{"compound": "ZnTe (F-43m) with a substitutional aluminum concentration of 1.1×10²¹ cm⁻³ (6.25% of the zinc sublattice)", "system": "periodic array of neutral dopants, at the undoped r2SCAN+rVV10 lattice, no spin-orbit coupling", "method": "TASK on r2SCAN geometries", "remark": "the same calculation in HSE06 missed its lab check", "band-filling shift of the absorption edge for as many electrons in the rigid bands of the dopant-free host [eV]": 0.683, "m*_opt (undoped host, rigid bands, same electron concentration) [m_0]": 0.304, "unscreened plasma frequency ħω_p (rigid-band model of the undoped host, same electron density) [eV]": 2.25}
{"compound": "cubic RuTi", "space_group": "Pm3̄m", "system": "substitutional Au impurity at the Ti site", "method": "DFT-r2SCAN", "QTAIM atomic charge q(Au) [e]": -0.84, "magnetic moment on the Au atom [μB]": 0, "relaxation volume [Å3]": 2.5, "closest Au-Ru contact [angstrom]": 2.76, "closest Au-Ti contact [angstrom]": 2.97}
{"compound": "β-Si₃N₄(0001) (NH₂: 6.0 nm⁻², NH: 6.0 nm⁻²)", "system": "band of the umbrella of CH3 bonded to O (2 modes per cell) at the reacting site after the step N-H* + Si(nPr)(OMe)3 → N-Si(nPr)(OMe)2* + MeOH, 1.5 nm² cell", "method": "r2SCAN+rVV10", "remark": "such values missed their lab check in r2SCAN+rVV10; the product may have lower forms", "harmonic freq. (intensity-weighted avg.) [cm⁻¹]": 1468}
{"compound": "orthorhombic ZrSi₂ (zirconium disilicide)", "space_group": "Cmcm", "system": "substitutional Li impurity at the Si site, the lowest of the inequivalent sites, rich limits set by the pure elements or spontaneous vacancies, ignoring other compounds", "method": "optB86b-vdW on r2SCAN geometries", "remark": "not checked against measurements", "heat of solution of bulk lithium at the Zr-rich limit [eV]": -0.62, "heat of solution of bulk lithium at the Si-rich limit [eV]": 0.39}
{"compound": "beta-Ga2O3", "space_group": "C2/m", "system": "C on O's site next to a vacancy of O, on the O site with 3 Ga neighbours at a mean 1.91 Å and the O site with 4 Ga neighbours at a mean 2.01 Å, net spin 1 μB at charge -1 and 0 μB at charge -2, in a metastable form at charge -2", "method": "DFT-HSE06", "remark": "one charge is never the lowest (negative U); such energies were too low in their lab check", "vertical photoionization energy for electron emission from charge state -2 [eV]": 1.41}
{"compound": "Ga vacancy near the pseudomorphic Al₀.₅Ga₀.₅N/GaN(0001) interface", "system": "1.0 Å into the Al0.5Ga0.5N from interface 2, the N face, (000-1), of GaN against Al0.5Ga0.5N, at a site bonded to 4 N", "method": "DFT-HSE06", "remark": "one site in one model; this method missed its lab check", "isotropic N-14 hyperfine coupling constant of the atom with the largest spin density, charge state 0 [MHz]": 10.5}
{"compound": "BSG (Si₃₀B₈O₇₂, B:Si = 4:15)", "system": "one NH3 molecule, at one cell's bottleneck, in a ring of 7 Si, 1 B and 8 O atoms, centred 2.19 Å from the nearest atom of the undisturbed glass, closest contact H to O 2.04 Å, at the transition state", "method": "r2SCAN+rVV10", "remark": "the glass is a bond-switching model; a lower path may be missing", "net charge of the molecule from Bader analysis [e]": 0.05, "length of the molecule's longest bond [angstrom]": 1.017, "maximum atomic displacement of the glass [angstrom]": 0.51, "glass deformation energy E_def [eV]": 1.15}
{"compound": "OH-terminated amorphous InGaZnO₄ (restructured, HCl uptake of 5.2 molecules nm⁻²)", "system": "removal of one surface atom as H2O(g), 1.16 nm² cell", "method": "r2SCAN+rVV10", "remark": "not checked against measurements; a rebuilt layer, which a real surface needn't reach; an upper bound; one patch of a glass that a learned potential made", "lowest removal energy found among the sites, with any ligands supplied by the surface [eV]": 0.98}
{"compound": "wurtzite Al₀.₆₇Sc₀.₃₃N(0001) capacitor with Ru(0001) electrodes under short-circuit boundary conditions", "system": "8 cation planes thick, ordered alloy with zigzag chains of the rarer cation, hcp Ru strained to fit the film, abrupt single-domain model, with 1/3 N added for each outermost cation at its top interface, polarized away from the top interface, planes counted from the interface that the polarization points away from", "method": "r2SCAN+rVV10", "remark": "not checked against measurements", "mean Bader charge per cation in cation plane 7 [e]": 2.23, "mean Bader charge per cation in cation plane 8 [e]": 2.13}
{"compound": "α-cristobalite SiO2(101) with 4.9 single silanols per nm²", "system": "Si atom (in C2H9N2Si; bonded to H and 2 N, and to O of the surface) of the adsorbed product of the step O-SiH(NMe2)2* + NH3 → O-SiH(NH2)(NMe2)* + HNMe2 (earlier: SiH(NMe2)3 binds at O-H and loses NMe2 as HNMe2), coverage 0.61 per nm²", "method": "r2SCAN ΔSCF on r2SCAN+rVV10 geometries", "remark": "its lab check passed, but had no case like this; the product may have lower forms", "Si 2p3/2 binding energy (referenced to the vacuum level of the adsorbate-free surface, calibrated to one measured line) [eV]": 107.59, "Si 2p3/2 CLS relative to the substrate component [eV]": -1.06, "initial-state term of ΔE_B(Si 2p3/2) relative to the substrate line [eV]": -0.93, "final-state contribution to the Si 2p3/2 core-level shift relative to the substrate peak [eV]": -0.13}
{"compound": "an O dangling bond (backed by one Al) near the interface of amorphous Al2O3 on monolayer MoS2", "system": "0.9 Å into the amorphous Al2O3 from interface 2, total charge 0, reaction: O-H + H′2 → O-H′ + HH′", "method": "r2SCAN+rVV10 + harmonic transition-state theory", "remark": "one path at one site in one model; only H's modes are counted; no tunnelling; not checked against measurements", "k_H/k_D for the forward reaction at 125 °C": 1.0, "k_H/k_D for the forward reaction at 400 °C": 1.4, "deuterium kinetic isotope effect (k_H/k_D) for the backward reaction at 125 °C": 1.0, "deuterium kinetic isotope effect (k_H/k_D) for the backward reaction at 400 °C": 1.4}
{"compound": "alpha-Al2O3", "space_group": "R-3c", "system": "Cl on O's site next to La on Al's site, charge 0, spin 1/2, about C1 symmetry, nucleus: O with 4 Al at 1.86 to 2.09 Å and 1 La at 2.81 Å, 2.81 Å from the atom with the most spin", "method": "DFT-HSE06", "remark": "this charge is never the stable one", "p-orbital spin population in the atom's PAW sphere [electrons]": 0.014}
{"compound": "the reaction Rh(acac)(CO)2* → Rh(CO)2* + acac* on Rh(111) precovered with 11.4 Al per nm²", "system": "1.57 nm² cell, acac: acetylacetonate", "method": "RPBE//rev-vdW-DF2", "remark": "the layer has a lower arrangement that the search missed; the barrier may be far too high, as the path may not begin at the reactant's lowest pose; the surface itself rearranges; the layer rearranges into a higher form than its reference, and a lower one may exist; the search may have missed a lower arrangement of the layer", "E_TS relative to the gas-phase reactant [eV]": -1.81}
{"compound": "amorphous indium gallium oxide with an atomic In:Ga ratio of 3:1", "system": "O atom (bonded to 2 In and 2 Ga at 1.88 to 2.38 Å), defect-free, quenched sample 5", "method": "LAK on r2SCAN geometries", "remark": "such values missed their lab check; a learned potential made the glass", "¹⁷O C_Q [MHz]": 2.76}
{"compound": "(001) SnF₄", "system": "ligand transfer F* + Ga(CH3)3 → CH3* + GaF(CH3)2, which hands CH3 to a top Sn atom (originally bonded to 6 F), 1.65 nm² cell", "method": "RPBE//r2SCAN+rVV10", "remark": "r2SCAN+rVV10 missed its lab check on barriers; a more strongly bound state lies off this path", "overall activation energy with desorption included, taken as the largest climb from any state to a later one [eV]": 1.15}
{"compound": "Ta", "space_group": "Im-3m", "system": "dissolved Ga", "method": "optB86b-vdW on r2SCAN geometries", "remark": "the same calculation in r2SCAN missed its lab check on differences between solutes", "Q_vac (equilibrium, from the most stable site) [eV]": 3.64}
{"compound": "reaction Ru(EtCp)(dmpd)* + O* → Ru(CH3C(CH)CHC(CH2)CH3)(EtCp)* + OH* on Ru(10-15) precovered with 5.9 O per nm²", "system": "1.69 nm² cell, dmpd: 2,4-dimethylpentadienyl", "method": "RPBE//rev-vdW-DF2", "remark": "the barrier may be far too high, as the path may not begin at the reactant's lowest pose; the layer rearranges into a higher form than its reference, and a lower one may exist; the search may have missed a lower arrangement of the layer; the clean surface's cell may differ in width; it binds differently on the clean surface", "difference in gas-referenced transition-state energy between the covered and clean surfaces (covered − clean) [eV]": 3.97}
{"compound": "reaction Hf(N(CH3)2)3Cp(g) + 13/2 SiH2I2(g) → HfSi(s) + SiI4(g) + 4 C2H4(g) + 9/2 SiI2(g) + 3 HCN(g) + 17/2 H2(g)", "method": "optB88-vdW//rev-vdW-DF2", "remark": "this method missed its lab check, putting depositions too far uphill", "reaction energy (electronic) [eV]": 13.73, "ΔG at 200 °C with each gas at 1 bar [eV]": 3.50, "ΔG at 300 °C with each gas at 1 bar [eV]": 1.63, "ΔG at 400 °C with each gas at 1 bar [eV]": -0.23}
{"compound": "non-crystalline In–Ga–Zn oxide with [In]:[Ga]:[Zn] = 3:1:1", "system": "O atom (bonded to 2 In and 1 Zn; 3.52 Å from the defect) at an O vacancy holding one H (charge -1; as H on metal; the missing O was bonded to 2 In and 2 Zn; nearest metals Zn at 1.8 Å, Zn at 1.9 Å, In at 2.1 Å, In at 2.6 Å and Zn at 3.7 Å)", "method": "DFT-r2SCAN", "remark": "such values missed their lab check; a learned potential made the glass; it may ionize in a larger cell; metals trap two of the electrons, and in HSE06 such forms are almost never as stable as charge +1", "¹⁷O C_Q [MHz]": 4.56, "asymmetry parameter η of the electric field gradient tensor": 0.47}
{"compound": "4H-silicon carbide", "system": "substitutional N impurity at the C site adjacent to a substitutional Ti impurity at the Si site, 4H polytype, charge 0, spin 1/2, on the hexagonal site of C and the quasi-cubic site of Si, about Cs symmetry, nucleus: Si with 4 C at 1.85 to 1.91 Å, 3.22 Å from the atom with the most spin, mean of 2 alike", "method": "PBEsol on HSE06 geometries", "remark": "the isotropic part lacks core polarization", "²⁹Si isotropic hyperfine coupling constant [MHz]": -9.62, "b(²⁹Si) (A∥ = a + 2b) [MHz]": -0.55}
{"compound": "Ge(111) covered by 1 ML H (one per top Ge atom)", "system": "etch step (*Ge)SiHCl2 + H(g) → *Ge• + SiH2Cl2(g) (H• breaking the last Si-Ge back bond, from the Si side), 1.25 nm² cell", "method": "HSE06-D3(BJ)//r2SCAN+rVV10 with a CCSD(T) cluster correction", "remark": "not checked against measurements", "binding energy of the reactant on the surface before reaction (negative if bound) [eV]": 0.00}
{"compound": "amorphous In2O3", "system": "O atom (neighbours In at 2.09 Å (which has 5 O), In at 2.15 Å (5 O), In at 2.19 Å (5 O), In at 2.31 Å (6 O)), defect-free, quenched sample 7, 1 eV broadening, energy scale calibrated to ZnO's measured peak", "method": "r2SCAN with a full core hole", "remark": "not checked against measurements; a learned potential made the glass", "O K-edge absorption cross section at the 1st of 2 peaks [Mb]": 1.13, "O K-edge absorption cross section at the 2nd of 2 peaks [Mb]": 0.84}
{"compound": "diamond cubic Si", "space_group": "Fd-3m", "system": "interstitial Co, charge +1, 2 unpaired electrons, no free-carrier scattering, 1e20 defects/cm³", "method": "HSE06 (partly with r2SCAN force constants) + T-matrix and Boltzmann transport", "remark": "the same calculation in r2SCAN missed its lab check on dopants that give free carriers; leaves out scattering by the defect's spin or reorientation", "κ_lat at room temperature with boundary scattering (L = 20 nm) [W m-1 K-1]": 14.1, "κ_lat at room temperature with boundary scattering (L = 100 nm) [W m-1 K-1]": 28.0, "κ_lat at room temperature with boundary scattering (L = 1000 nm) [W m-1 K-1]": 46.5}
{"compound": "gaseous InF3(thf)", "system": "name: trifluoro(tetrahydrofuran)indium", "method": "binary-encounter-Bethe (BEB) theory on Hartree-Fock orbitals with an ωB97M-V threshold", "remark": "this method missed its lab check", "peak electron-impact TICS [Å²]": 16.2}